r²SCAN+rVV10 predicts that bis(ethylcyclopentadienyl)ruthenium adsorbed on a full inhibitor layer of 3-hexyne (bound by hexyne + H* → C6H11*; 2.8 per nm²) on Cu$_2$O(100) with a bridging OH density of 5.6 nm⁻², as a model of the native oxide on Cu (1.43 nm² cell) has a d(H_mol···C_inh), shortest of 2.64 Å, a vertical position of the precursor's Ru atom relative to the topmost non-hydrogen atom of the unperturbed layer, positive above of 1.6 Å and a net QTAIM (Bader) charge of the adsorbed species of 0.01 e.
r²SCAN+rVV10 predicts that the reaction O-H* + AlHMe2 → O-AlHMe* + CH4 (AlHMe2 = hydridodimethylaluminium) on a-SiO$_2$ (4.1 OH/nm²) (1.45 nm² cell) (remark: not checked against measurements; one patch of a glass that a learned potential made; the slab has a lower form) has a net reaction energy with reactants and products at infinite separation of -2.87 eV.
transition-state theory on r²SCAN+rVV10 gives the reaction Si2Cl6 → Si2Cl5* + Cl* at a full inhibitor layer of butanethiol (bound by BuSH → C4H9S* + ½ H2; 6.1 per nm²), less one molecule per cell, on clean W(110) (1.48 nm² cell, gas at 10 Pa) (remark: not checked against measurements; from a constrained structure, not a true saddle; the inhibitors move aside, over an unknown barrier; the reference layer relaxed to a lower form; with estimated vibrations) a log10 of the attempt frequency for reaction from the adsorbed state in s⁻¹ at 400 °C of 12.4 and a base-10 logarithm of the unimolecular rate constant from the adsorbed state in s⁻¹ at 400 °C of -3.6.
transition-state theory on rev-vdW-DF2//r²SCAN+rVV10 (no better than guessing on published processes) gives the initial uptake of bis(ethylcyclopentadienyl)ruthenium with no inhibitor on Co(0001), with a full layer of H in fcc hollows versus methylated amorphous SiO2 (a model of SiOCH), with 2.8 Si-CH3 and 1.4 OH per nm² (precursor at 10 Pa) (remark: this method missed its lab check on sticking probabilities; first steps on ideal surfaces, not a film's selectivity; one patch of a glass that a learned potential made; the slab may have a lower form; this approach missed its lab check on selectivity; uptake on H-covered Co may be too high; uptake on SiOCH may be too high) a log₁₀ of the ratio of uptake rates, H-covered Co to SiOCH, at 250 °C of 2.4 and a log₁₀ of the ratio of uptake rates, H-covered Co to SiOCH, at 350 °C of 1.4.
transition-state theory on r²SCAN+rVV10 predicts that bis(ethylcyclopentadienyl)ruthenium adsorbed on a full inhibitor layer of aniline (bound by aniline → C6H6N* + H*; 2.7 per nm²), less one molecule per cell, on unpassivated (010)-oriented NiSi (Pnma axes, with b the smallest lattice constant) (1.13 nm² cell) (remark: not checked against measurements; crowded by its periodic images; the slab has a lower form; with estimated vibrations) has an activation energy for molecular desorption from the Arrhenius equation at 250 °C of 1.14 eV, a log₁₀ of the Arrhenius prefactor for desorption of the intact molecule, in s⁻¹, at 250 °C of 18.2, a log10 of the first-order rate constant for molecular desorption in s⁻¹ at 150 °C of 4.7, a log10 of the first-order rate constant for molecular desorption in s⁻¹ at 250 °C of 7.3 and a log10 of the first-order rate constant for molecular desorption in s⁻¹ at 350 °C of 9.0.
r²SCAN+rVV10 predicts that the reaction O-[C5H10F3Si]* + MoO2Cl2 → O-MoOCl2(O[C5H10F3Si])* at a full inhibitor layer of (dimethylamino)dimethyl(3,3,3-trifluoropropyl)silane (bound by SiMe2(C2H4CF3)(NMe2) + H* → SiC5H10F3* + C2H7N; 1.8 per nm²) on a-Al$_2$O$_3$ (7.2 OH/nm²) (1.11 nm² cell) (remark: not checked against measurements; one patch of a glass that a learned potential made; the slab has a lower form) has an apparent activation energy relative to the separated reactants of 0.49 eV, an activation barrier from the adsorbed state of 0.94 eV and a ΔE$_{rxn}$ (separated reactants → adsorbed products) of -0.78 eV.
HSE06-D3(BJ)//r²SCAN+rVV10 predicts that the reaction N-H* + Ru(EtCp)2 → N-Ru(EtCp)* + EtCpH (Ru(EtCp)2 = bis(ethylcyclopentadienyl)ruthenium) at a full inhibitor layer of 1,2-ethanedithiol (bound by ethanedithiol + NH2* → C2H5S2* + NH3; 3.4 per nm²), less one molecule per cell, on NH$_2$/NH-terminated amorphous Si$_3$N$_4$ (4.3 NH$_2$/nm², 4.3 NH/nm²) (1.16 nm² cell) (remark: not checked against measurements; a lower path may exist; an unconfirmed saddle; its edge-sharing tetrahedra may be unusually reactive; one patch of a glass that a learned potential made; the reference layer relaxed to a lower form; the slab has a lower form) has an apparent activation energy relative to the separated reactants of 2.14 eV, an activation barrier from the adsorbed state of 3.07 eV and a TS energy on the inhibited surface relative to that on the uninhibited surface, each at its best site of 0.46 eV.
r²SCAN+rVV10 gives the reaction Ru(EtCp)2 → Ru(EtCp)* + EtCp* (Ru(EtCp)2 = bis(ethylcyclopentadienyl)ruthenium) on clean Rh(111) (0.99 nm² cell) (remark: crowded by its periodic images; r2SCAN+rVV10's magnetism here may be an artefact) a QTAIM charge of the reacting Rh atom at the transition state of 0.07 e and a QTAIM charge of the reacting Ru atom at the transition state of 0.50 e.
transition-state theory on r²SCAN+rVV10 predicts that dicarbonyl(cyclopentadienyl)(ethyl)ruthenium adsorbed on Co native oxide surface model: wurtzite CoO(0001), 5.7 OH/nm², all bridging (1.40 nm² cell) (remark: not checked against measurements) has an activation energy for molecular desorption from the Arrhenius equation at 250 °C of 0.77 eV, a log₁₀ of the Arrhenius prefactor for desorption of the intact molecule, in s⁻¹, at 250 °C of 17.8, a log10 of the first-order rate constant for molecular desorption in s⁻¹ at 150 °C of 8.5, a log10 of the first-order rate constant for molecular desorption in s⁻¹ at 250 °C of 10.3, a log10 of the first-order rate constant for molecular desorption in s⁻¹ at 350 °C of 11.5 and a log10 of the first-order rate constant for molecular desorption in s⁻¹ at 450 °C of 12.3.
r²SCAN+rVV10 predicts that the reaction C8H20NSi* + H2O → SiMe2(nBu)(NMe2) + OH* at a full inhibitor layer of butyl(dimethylamino)dimethylsilane (bound by SiMe2(nBu)(NMe2) → SiC8H20N* + ½ H2; 1.3 per nm²) on clean Cu(111) (1.48 nm² cell) (remark: this method missed its lab check on layers' densities and losses) has an activation barrier from the adsorbed state of 1.18 eV, an apparent activation energy relative to the separated reactants of 0.74 eV, a ΔE$_{rxn}$ (separated reactants → adsorbed products) of -0.67 eV, a net reaction energy with reactants and products at infinite separation of 0.53 eV and a gaseous product desorption energy of 1.20 eV.
transition-state theory on r²SCAN+rVV10 predicts that the reaction Ru(tmm)(CO)3 → Ru(tmm)(CO)2* + CO* (Ru(tmm)(CO)3 = tricarbonyl(trimethylenemethane)ruthenium) at a full inhibitor layer of CF3C2H4SH (bound by CF3C2H4SH → C3H4SF3* + ½ H2; 5.6 per nm²), less one molecule per cell, on clean (100)-oriented TiN surface (1.78 nm² cell, gas at 10 Pa) (remark: not checked against measurements; a structure isn't fully relaxed; from a constrained structure, not a true saddle; with estimated vibrations) has a decadic logarithm of the reaction probability per incident molecule at 250 °C of -29.3.
RPBE//r²SCAN+rVV10 gives the reaction aniline → NHPh* + H* (by N-H scission, with the H going to the surface's N) on bare cubic-phase TaN(100) with a distortion (1.54 nm² cell) (remark: not checked against measurements; a structure isn't fully relaxed; its electronic state is in doubt; the ideal slab's distortion is peculiar to this cell) a reaction energy to the adsorbed products relative to the separated reactants (annealed surface) of -0.21 eV.
optB88-vdW//r²SCAN+rVV10 predicts that the reaction Ru(EtCp)2 → C14H17Ru* + H* (by C-H scission; Ru(EtCp)2 = bis(ethylcyclopentadienyl)ruthenium) at a full inhibitor layer of pyridine (bound by pyridine → C5H4N* + H*; 2.0 per nm²), less one molecule per cell, on amorphous MoO$_3$ with 4.1 × 10¹⁴ OH/cm² (model of Mo native oxide) (1.46 nm² cell) (remark: not checked against measurements; one patch of a glass that a learned potential made) has a ΔE$_{rxn}$ (separated reactants → adsorbed products) of 0.43 eV.
RPBE//r²SCAN+rVV10 gives the reaction MoF6 → MoF5* + F* on H-terminated Ru(0001) with one H atom in every fcc hollow (1.01 nm² cell) (remark: r2SCAN+rVV10 missed its lab check on barriers; the saddle may be that of another motion) an apparent activation energy relative to the separated reactants of 1.79 eV.
r²SCAN+rVV10 predicts that MoO2Cl2 adsorbed on a full inhibitor layer of butanal (bound by butanal → C4H7O* + ½ H2; 6.1 per nm²) on clean Co(0001) (1.47 nm² cell) has a d(Mo_mol···H_inh), shortest of 3.05 Å and a vertical position of the precursor's Mo atom relative to the topmost non-hydrogen atom of the unperturbed layer, positive above of 3.1 Å.
transition-state theory on ωB97M-V//r²SCAN+rVV10 gives the reaction C4H9S* → C4H8 + S* + H* at a full inhibitor layer of butanethiol (bound by BuSH + NH2* → C4H9S* + NH3; 3.8 per nm²) on amino-functionalized HfO$_2$(001) (monoclinic phase, μ-NH$_2$ coverage 3.8/nm², μ-OH coverage 3.8/nm²) (1.06 nm² cell) (remark: r2SCAN+rVV10 missed its lab check on layers' densities and losses; a higher saddle may lie on the way; other bonds change too; the slab has a lower form; with estimated vibrations) a log10[k₊ (s⁻¹)] for the forward reaction at 250 °C of -17.9.
transition-state theory on optB88-vdW//r²SCAN+rVV10 gives MoCl5 adsorbed on a full inhibitor layer of aniline (bound by aniline + OH* → C6H6N* + H2O; 3.8 per nm²), less one molecule per cell, on disordered RuO2 layer on Ru(0001), with 3.8 OH per nm² (a model of ruthenium's native oxide) (1.57 nm² cell, gas at 10 Pa) (remark: not checked against measurements; its electronic state is in doubt; one patch of a glass that a learned potential made; with estimated vibrations) a log10(equilibrium coverage) of the molecularly adsorbed species at 400 °C, as a fraction of sites and with reactions neglected of -4.1.
rev-vdW-DF2//r²SCAN+rVV10 gives MoF6 adsorbed on a full inhibitor layer of pyridine (bound by pyridine → C5H4N* + ½ H2; 4.6 per nm²) on bare Mo(110) (1.54 nm² cell) (remark: not checked against measurements; the adsorbed precursor is ionized, so this holds only at about one per cell) an energy of molecular adsorption, with negative values meaning bound of -1.99 eV.
transition-state theory on HSE06-D3(BJ)//r²SCAN+rVV10 predicts that tetrakis(ethylmethylamido)hafnium adsorbed on 4H-SiC(0001), with one OH on each top Si atom (1.80 nm² cell, gas at 10 Pa) (remark: not checked against measurements; on the hexagonally stacked one of this polytype's two terraces) has a log10(equilibrium coverage) of the molecularly adsorbed species at 250 °C, as a fraction of sites and with reactions neglected of -8.6.